{"formula": "HfPt6Cu intermetallic", "sg": "P4/mmm, No. 123", "case": "Mn substituting for Cu (Mn_{Cu}), 1 of 4 replaced", "xc": "PBEsol", "N(E) within ~0.4 eV of EF [states/eV per atom]": 0.750, "spin polarization near the Fermi level [%]": 5.64, "maximum local spin moment [Bohr magnetons]": 3.797}